PBEsol predicts that the (101) surface plane of Sc5Ag4Zn (#123) (slab thickness = 13.2 Å) has a surface formation energy of 1.6 J/m2.
HSE06 predicts that the (110) surface plane of Ni3In4 (#12) (slab thickness = 7.8 Å) (remark: doubtful: it includes the strain energy of another functional's geometry) has a surface formation energy of 1.1 J/m2.
r2SCAN+rVV10 predicts that the (110) surface of Ag2HgGeSe2Te2 (Fmm2) (15.3 Å film) has a surface formation energy of 0.4 J/m2.
HISS gives the (110) surface plane of NiTaO4 (#109) (slab thickness = 11.6 Å) (remark: doubtful: it includes the strain energy of another functional's geometry) a surface formation energy of 1.0 J/m2.
r²SCAN predicts that the (100) surface plane of CdIn2GeAs4 (#121) (slab thickness = 15.1 Å) has a surface formation energy of 1.0 J/m2.
PBEsol predicts that the (001) surface plane of MoCo5Pt6 (#71) (slab thickness = 17.0 Å) has a surface formation energy of 2.5 J/m2.
HSE06 gives the (100) surface plane of ordered Hg0.5Zn0.5Te (#33) (slab thickness = 7.7 Å) a surface formation energy of 0.2 J/m2.
r²SCAN predicts that the (100) surface plane of Zr4Ag3 (#139) (slab thickness = 6.7 Å) has a surface formation energy of 1.7 J/m2.
MACE-MPA-0 (machine-learned potential) predicts that the (001) surface plane of V2Ni3 (#63) (slab thickness = 8.2 Å) has a surface formation energy of 2.1 J/m2.
r²SCAN predicts that the (10-10) surface plane of CoNiGe (#189) (slab thickness = 17.1 Å) has a surface formation energy of 1.3 J/m2.
r2SCAN+rVV10 predicts that the (010) surface plane of TiPtGe2 (#26) (slab thickness = 6.4 Å) (remark: doubtful: it includes the strain energy of another functional's geometry) has a surface formation energy of 1.6 J/m2.
HSE12 predicts that the (010) surface plane of Y6C2PS3 (#12) (slab thickness = 5.6 Å) (remark: doubtful: it includes the strain energy of another functional's geometry) has a surface formation energy of 2.0 J/m2.
HSE06 predicts that the (010) surface plane of AuGaTe3 (#2) (slab thickness = 6.4 Å) (remark: doubtful: it includes the strain energy of another functional's geometry) has a surface formation energy of 0.1 J/m2.
r2SCAN+SOC predicts that the (100) surface of MgLaSn (P4/nmm) (18.4 Å film) has a surface formation energy of 1.0 J/m2.
r²SCAN gives the (110) surface plane of NbMo (#227) (slab thickness = 9.0 Å) a surface formation energy of 2.6 J/m2.
HSE06 gives the (11-20) surface plane of PdAuSnBi (#156) (slab thickness = 6.4 Å) (remark: doubtful: it includes the strain energy of another functional's geometry) a surface formation energy of 0.7 J/m2.
r²SCAN gives the (11-20) surface of BeZn2Se2Te (P3m1) (9.9 Å film) a surface formation energy of 0.4 J/m2.
vdW-DF3-opt1 predicts that the (11-20) surface plane of Ti4InGeN2 (#187) (slab thickness = 7.6 Å) (remark: doubtful: it includes the strain energy of another functional's geometry) has a surface formation energy of 2.1 J/m2.
LDA predicts that the (11-20) surface plane of ordered ScSe0.5S0.5 (#194) (slab thickness = 7.3 Å) (remark: doubtful: it includes the strain energy of another functional's geometry) has a surface formation energy of 1.3 J/m2.
PET-OMat-S (machine-learned potential) predicts that the (101) surface of Al2TeSe4 (I4/m) (9.7 Å film) has a surface formation energy of 0.2 J/m2.
PBEsol predicts that the (11-20) surface plane of RuTlTeO6 (#149) (slab thickness = 10.5 Å) has a surface formation energy of 0.5 J/m2.
rMS-RPBEl gives the (100) surface plane of LaCuCoP2 (#119) (slab thickness = 7.9 Å) (remark: doubtful: it includes the strain energy of another functional's geometry) a surface formation energy of 1.0 J/m2.
PET-OMAD-S+D3(BJ) (machine-learned potential) predicts that the (010) surface plane of CaYCuTe3 (#11) (slab thickness = 4.2 Å) has a surface formation energy of 0.8 J/m2.
PBEsol predicts that the (110) surface plane of Sc5Al3 (#123) (slab thickness = 4.4 Å) has a surface formation energy of 1.4 J/m2.